Q: What does rev-vdW-DF2 give for the band of the antisymmetric deformation of CH3 bonded to Si (6 modes per cell) at the reacting site before the step O-SiMe3* + MgCp2 → O-Mg(C5H5)* + Si(C5H5)Me3 (earlier: SiMe3(NMe2) binds at O-H and loses NMe2 as HNMe2) on (101)-oriented alpha-cristobalite SiO₂ with 4.9 Q3 Si-OH surface sites per nm² (lateral cell size 1.6 nm²) (remark: such values missed their lab check in r2SCAN+rVV10)?
A: The intensity-weighted band centre (harmonic) is 1414 1/cm.